Computed values

| Formula | Space group | Case | Functional | Remark | Result |
|---|---|---|---|---|---|
| S adatom on freestanding monolayer 1T-SnS2 | - | - | dielectric-dependent range-separated hybrid r2SCAN | - | most stable charge with Fermi level in mid gap 0.00 e; highest stable charge 2 e; lowest stable charge 0.00 e |
| unpassivated silicon (100) in the p(2×2) tilted-dimer structure | - | surface Si atom (bonded to 3 Si, and to P of the adsorbate; 0.5 Å below the adsorbate-free surface's top heavy atom) beside intact adsorbed PH3, coverage 0.85 per nm² | HSE06 ΔSCF on r2SCAN+rVV10 geometries | its lab check passed, but had no case like this | core-level Si 2p3/2 binding energy (from the vacuum level of the adsorbate-free surface, calibrated to one measured line) 104.90 eV; core-level Si 2p3/2 binding-energy shift (relative to the substrate's own line) 0.60 eV |
| a single Mo adatom on Mo(110) | - | - | r2SCAN+rVV10 | this method missed its lab check on metal adatoms | adsorption energy from the free atom (negative if bound) -4.819 eV |
| a-In–Ga–Zn–O with cation ratio In:Ga:Zn = 10:1:1 | - | O atom (neighbours In at 2.11 Å (which has 4 O), In at 2.18 Å (6 O), In at 2.24 Å (6 O), In at 2.49 Å (7 O); 3.71 Å from the defect) at an O vacancy (charge +1; the missing O was bonded to 4 In; nearest metals In at 2.2 Å, In at 2.3 Å, In at 2.4 Å and In at 2.7 Å) | HSE06 on r2SCAN geometries | not checked against measurements; a learned potential made the glass; it may ionize in a larger cell; this form is never the stable one in HSE06 | isotropic ¹⁷O hyperfine coupling -25.7 MHz; principal ¹⁷O hyperfine value (smallest in size) -18.9 MHz; principal ¹⁷O hyperfine value (middle in size) -19.1 MHz; principal ¹⁷O hyperfine value (largest in size) -39.1 MHz |
| a free-standing (101) film of 8 cation layers cut from polar orthorhombic (Pca21) Hf0.5Zr0.5O2 | - | polar axis c, Hf and Zr in alternate planes, at -1.5% biaxial strain, bare, faces named by its polarization as cut | one-shot HSE06 on r2SCAN+rVV10 orbitals and geometries | not checked against measurements; the film left that phase as it relaxed, and what it became depends on the search; the k-mesh can miss a band edge | ionisation energy (polarization's positive face) 7.37 eV; ionisation energy (polarization's negative face) 7.18 eV; electron affinity (polarization's positive face) 2.25 eV; electron affinity (polarization's negative face) 2.06 eV; calculated band gap (counting any surface states) 5.12 eV |
| 4-layer WSe2 slab with the stacking sequence AbA BcB CbC BaB | - | sites lettered from the bottom, anions in capitals | HSE06-D3(BJ) on r2SCAN+rVV10 geometries | not checked against measurements | electrostatic potential step (vacuum above minus below) -90.3 mV; out-of-plane 2D polarization (positive upward) -0.800 pC/m |
| Hf1 Rh1 Sn1 | #190 | r2SCAN structure | r2SCAN + Boltzmann transport with a constant mean free path | not checked against measurements | transverse orbital magnetoresistance Δρ/ρ (averaged over three axes, with field times mean free path at 100 T nm) 1.1 %; transverse orbital magnetoresistance Δρ/ρ (averaged over three axes, with field times mean free path at 1000 T nm) 47 %; longitudinal orbital magnetoresistance Δρ/ρ (averaged over three axes, with field times mean free path at 100 T nm) 0.66 %; longitudinal orbital magnetoresistance Δρ/ρ (averaged over three axes, with field times mean free path at 1000 T nm) 28 % |
| wurtzite AlN alloyed with Gd at 8.33% of the cation sites | - | (0001) film at -1% biaxial strain, one quasi-random Al44Gd4N48 cell | LDA | the same calculation in r2SCAN+rVV10 missed its lab check | electromechanical coupling kt² 7.1 % |
| atomic H adsorbed on AlN(0001), with three F for every four top Al atoms | - | coverage 1.00 per nm² | RPBE-D3//r2SCAN+rVV10 | not checked against measurements; the slab has an unscreened polarization field; a bond of the surface opens | adsorption energy (negative if bound) -0.90 eV; adsorption energy (against half a free H2 molecule) 1.39 eV |
| short-circuited Mo(110)/Pca2_1-Hf0.5Zr0.5O2(001)/Mo(110) heterostructure | - | 8 cation planes thick, ordered alloy, bcc Mo strained to fit the film, abrupt single-domain model, polarization counted from cubic fluorite, with Al in place of all the outermost cations and 1/2 O removed for each outermost cation at its top interface, polarized away from the top interface | r2SCAN+rVV10 | not checked against measurements | out-of-plane polarization in the film's middle as a share of the bulk's 77 % |
| MoCl5 + (CH3)3CNH2 → Mo((CH3)3CNH)Cl4 + HCl (protonolysis, gas phase) | - | - | transition-state theory with Eckart tunneling on ωB97M-V//ωB97X-D3(BJ) | this method missed its lab check on rates | log10 of the reaction probability per collision (100 °C, high-pressure limit) -8.7; log10 of the reaction probability per collision (200 °C, high-pressure limit) -8.2; log10 of the reaction probability per collision (300 °C, high-pressure limit) -7.9; log10 of the reaction probability per collision (400 °C, high-pressure limit) -7.6 |
| non-crystalline Si3N4 with 4.3 surface NH2 and 4.3 surface NH per square nanometer | - | reaction Ru(dmbd)(CO)3 → Ru(dmbd)(CO)2* + CO (Ru(dmbd)(CO)3 = tricarbonyl(2,3-dimethylbutadiene)ruthenium) at a full inhibitor layer of acetylacetone (enol) (bound by Hacac + NH2* → C5H7O2* + NH3; 3.4 per nm²), 1.16 nm² cell, gas at 10 Pa | transition-state theory on optB88-vdW//r2SCAN+rVV10 | not checked against measurements; a structure isn't fully relaxed; from a constrained structure, not a true saddle; its edge-sharing tetrahedra may be unusually reactive; one patch of a glass that a learned potential made; the final products' energy is unknown; the slab has a lower form; with estimated vibrations | log10 of the net rate per site in s⁻¹, ignoring competing reactions (150 °C) -83.7; log10 of the net rate per site in s⁻¹, ignoring competing reactions (250 °C) -67.8; log10 of the net rate per site in s⁻¹, ignoring competing reactions (350 °C) -56.9 |
| Ga1 In1 O4 Zn1 | #10 | Si(Ga)-Va(In) associate, Ga and Zn ordered in rows, charge -1, spin 1/2, on the In site with 6 O at a mean 2.19 Å, about C1 symmetry, nucleus: In with 6 O at 2.14 to 2.24 Å, 5.06 Å from the atom with the most spin | PBEsol on HSE06 geometries | - | quadrupole coupling eQVzz/h of ¹¹⁵In 154 MHz; net spin on the atom (in its Voronoi cell) 0.000 electrons |
| Hf(NEtMe)4 adsorbed on bare InP(110) | - | coverage 0.68 per nm², intact | HSE06-D3//r2SCAN+rVV10 | the same calculation in r2SCAN+rVV10 missed its lab check | adsorption energy (negative if bound) -2.41 eV |
| GaN(0001), with three F for every four top Ga atoms | - | reaction GaCl* + F* + HCl(g) → GaCl2* + HF(g) at a top Ga atom (originally bonded to 3 N and 3 F), 1.40 nm² cell | HSE06-D3(BJ)//r2SCAN+rVV10 | not checked against measurements; the polar slab has an unscreened field | reaction energy of the ligand's uptake -0.55 eV |
| Cu | Fm-3m | Mn-H pair (Mn on Cu's site and interstitial H), 108-site supercell, 1.93 Å apart, sharing 4 host neighbours, H beside 5 Cu | RPBE on rescaled r2SCAN geometries | not checked against measurements | binding energy (positive if they attract) 0.044 eV |
| Al(CH2CHCH2)(C2H5)2(ads) on CoAl(110) with Al/Co termination | - | - | optB88-vdW//rev-vdW-DF2 | the same calculation in rev-vdW-DF2 missed its lab check; a bond is so stretched that an adsorbate may be little more than its pieces | adsorption energy (negative if bound) -2.75 eV; formation energy (against Al(s), CH4(g) and H2(g)) 3.18 eV |
| CHCHCCO adsorbed on the Ir(111) surface | - | - | optB88-vdW//rev-vdW-DF2 | the same calculation in rev-vdW-DF2 missed its lab check | formation energy (against CH4(g), H2O(g) and H2(g)) 4.45 eV |
| monoclinic HfO2 | #14 | Ta(i) defect, net spin 1 μB at charge +2 and 0 μB at charge +1 | DD-r2SCAN | such values missed their lab check | emission width at 0 K (electron capture at charge +2) 0.44 eV |
| bixbyite In2O3 | #206 | H(i)-O(i) associate, charge +1, C1 symmetry, local vibrational mode: the 3rd highest of 4, a bend or wag of H across its bond to O | r²SCAN | - | share of the mode's kinetic energy (on the defect's H) 0.92; share of the mode's kinetic energy (on an O 1.02 Å from the defect's H) 0.04; share of the mode's kinetic energy (on an O 1.48 Å from the defect's O) 0.02; angle of the motion from a ⟨111⟩ direction (for the defect's H) 2 degrees |
| gaseous PH(NHMe)2 | - | name: bis(methylamino)phosphine | binary-encounter-Bethe (BEB) theory on Hartree-Fock orbitals with an ωB97M-V threshold | not checked against measurements | electron-impact ionization rate coefficient (Maxwellian electrons, kT = 2 eV) 5.2e-16 m³/s; electron-impact ionization rate coefficient (Maxwellian electrons, kT = 3 eV) 3.5e-15 m³/s; electron-impact ionization rate coefficient (Maxwellian electrons, kT = 5 eV) 2e-14 m³/s; electron-impact ionization rate coefficient (Maxwellian electrons, kT = 10 eV) 1e-13 m³/s |
| Nb1 Ni1 Te5 | #63 | r2SCAN structure, axes a < b < c | HSE06 + Boltzmann transport with a constant relaxation time | the same calculation in r2SCAN missed its lab check on Hall coefficients for a constant mean free path; without dispersion, so weakly bound layers or chains may lie too far apart; a component's sign depends on the scattering that is assumed; so anisotropic that a polycrystal's value can lie far from the mean | ordinary weak-field Hall coefficient at 295 K (negative if electron-like) (field along a) -30.4 ×10⁻¹⁰ m³/C; ordinary weak-field Hall coefficient at 295 K (negative if electron-like) (field along b) 4.58 ×10⁻¹⁰ m³/C; ordinary weak-field Hall coefficient at 295 K (negative if electron-like) (field along c) -3.60 ×10⁻¹⁰ m³/C; ordinary weak-field Hall coefficient at 295 K (negative if electron-like) (averaged over directions) -9.79 ×10⁻¹⁰ m³/C |
| unimolecular gas-phase decomposition of Ni(CO)3 to Ni(CO)2 + CO | - | - | CCSD(T)//ωB97X-D3(BJ) | not checked against measurements | bond dissociation energy at 0 K 1.44 eV |
| wurtzite AlN alloyed with Ti at 4.17% of the metal sites and C at 4.17% of the non-metal sites | - | stress-free, one quasi-random Al46Ti2C2N46 cell, single domain | HSE | not checked against measurements | elastic constant C11 396 GPa; elastic constant C12 144 GPa; elastic constant C13 112 GPa; elastic constant C33 360 GPa; elastic constant C44 120 GPa |